## Ga₃In₂AsSb₄ (Cm), Ga_In× center (next to 3 As and 1 Sb), simulation box of 30 atoms
LDA results
computed E_LUMO − E_HOMO: 0.000 eV

## KH3Cu2Se2O10 (C2/m), neutral Cu vacancy, 36-atom cell
PBEsol0 results
computed E_LUMO − E_HOMO: 2.220 eV
net spin magnetic moment per cell: 1 μ_B
maximum local spin moment: 0.787 μ_B

## Cd2Zn3O5 (R-3m)
LDA results
computed E_LUMO − E_HOMO: 0.000 eV

## Sn₅CdO₆ (P1), Sb_Sn center (site 3 of 5), 1 of 15 replaced
HSE06+D3(BJ) results
computed E_LUMO − E_HOMO: 0.000 eV

## AlInPAs (P4̄m2), Al_As× center, simulation box of 32 atoms
rev-vdW-DF2 results
computed E_LUMO − E_HOMO: 0.000 eV

## cesium tetrabromothallate(III) (P2₁2₁2₁), Se_Br center (site 1 of 4), doped with 3.12% selenium
LDA results
computed E_LUMO − E_HOMO: 0.448 eV

## In4NP3 (Amm2), neutral In vacancy (next to 4 P), 32-atom cell
HSE results
computed E_LUMO − E_HOMO: 0.000 eV

## AuSr₂Sb (Fm3̄m), V_Au× center, simulation box of 32 atoms
TASK results
computed E_LUMO − E_HOMO: 0.000 eV

## Hg3ZnS2Se2 (Pmm2), Br substituting for Se, 1 in 8
vdW-DF3-opt1 results
computed E_LUMO − E_HOMO: 0.000 eV

## double perovskite NbCoSr₂O₆ (Fm3̄m), Rb_Sr center, 1 of 8 replaced
r²SCAN results
remark: doubtful: the cells may be in different spin or electronic states, so their differences needn't come from the stated change
computed E_LUMO − E_HOMO: 0.000 eV

## Pb5SnS5Se (Pm), neutral S vacancy (site 3 of 5), 24-atom cell
evGW0@r²SCAN results
computed E_LUMO − E_HOMO: 0.199 eV

## CrCu₂Se₄ (I4̄2m), V_Cu× center, simulation box of 35 atoms
LDA results
computed E_LUMO − E_HOMO: 0.000 eV

## Ga6AlP4As3 (Imm2), neutral As-on-Ga antisite (site 2 of 6), 28-atom cell
GGA-PBEsol results
computed E_LUMO − E_HOMO: 0.000 eV

## beta-lithium phosphate, Br_O center (site 3 of 3), 1 of 16 replaced
DD-r²SCANH results
computed E_LUMO − E_HOMO: 4.670 eV
net spin magnetic moment per cell: 1 μ_B
maximum local spin moment: 0.298 μ_B

## ordered Sn₀.₀₆₂₅Ge₀.₀₆₂₅Si₀.₈₇₅ (Cm)
GGA-PBEsol results
computed E_LUMO − E_HOMO: 0.000 eV

## Nb₆Ta₂AsP₇ (Amm2), W_Nb center (site 4 of 4), 1 of 12 replaced
GGA-PBEsol results
computed E_LUMO − E_HOMO: 0.000 eV

## ordered Hf₀.₆Ti₀.₄Se₂ (P3̄m1)
LDA results
computed E_LUMO − E_HOMO: 0.000 eV

## Sb₄Te₃ (C2/m), As_Sb center (site 4 of 4), 1 of 24 replaced
HISS results
computed E_LUMO − E_HOMO: 0.083 eV

## tantalum tetratelluride (P4/mcc), W_Ta center, 1 of 8 replaced
GGA-PBEsol results
computed E_LUMO − E_HOMO: 0.000 eV

## Ge₇S₃Se₂Te₂ (Cm)
GGA-PBEsol results
computed E_LUMO − E_HOMO: 0.155 eV

## Sn₂Sr (P3̄m1), As_Sn center, 1 of 18 replaced
HSE results
computed E_LUMO − E_HOMO: 0.000 eV

## Sn₄Pb₁₂Se₄AsTe₁₁ (R3m)
GGA-PBEsol results
computed E_LUMO − E_HOMO: 0.000 eV
computed max. energy gap near E_F: 0.398 eV

## pyrite-type palladium pernitride, As_Pd center, doped with 12.5% arsenic
GGA-PBEsol results
remark: doubtful: a missing or small moment may come from starting with too little spin, or none
computed E_LUMO − E_HOMO: 0.000 eV

## PtSSe (Cm), I_Se center (site 3 of 4), doped with 25% iodine
r²SCAN+rVV10 results
computed E_LUMO − E_HOMO: 0.000 eV

## hexagonal lithium peroxide (P6₃/mmc), Re_Li center (site 1 of 2), 1 of 16 replaced
DSH results
computed E_LUMO − E_HOMO: 4.016 eV

## Hg₂Ag₄Ge₂PS₇ (Imm2), near pair
HSE results
computed E_LUMO − E_HOMO: 0.000 eV

## UCu2P2O10 (C2/m), N substituting for O (site 4 of 4), 1 in 20
r²SCANh results
computed E_LUMO − E_HOMO: 2.444 eV
net spin magnetic moment per cell: 1 μ_B
maximum local spin moment: 0.766 μ_B

## vanadium monoselenide (Cmcm), Mo_V center, 1 of 16 replaced
GGA-PBEsol results
computed E_LUMO − E_HOMO: 0.000 eV

## BiLuO₃ (Pnma), Ti_Bi center, doped with 12.5% titanium
r²SCAN results
computed E_LUMO − E_HOMO: 1.036 eV

## SrLi₂Na₂P₂ (R3̄m), Ni_Li center, 1 of 14 replaced
HSE results
computed E_LUMO − E_HOMO: 1.425 eV
net spin magnetic moment per cell: 1 μ_B
maximum local spin moment: 0.929 μ_B

## Fe₂Ba₃O₅Br₂ (I2₁3), F_O center (4-fold site), 1 of 10 replaced
PBE0 results
remark: not the ground state
computed E_LUMO − E_HOMO: 2.080 eV
net spin magnetic moment per cell: 19 μ_B
maximum local spin moment: 4.093 μ_B

## ScYN₂ (C2/m)
vdW-DF3-opt2 results
computed E_LUMO − E_HOMO: 0.061 eV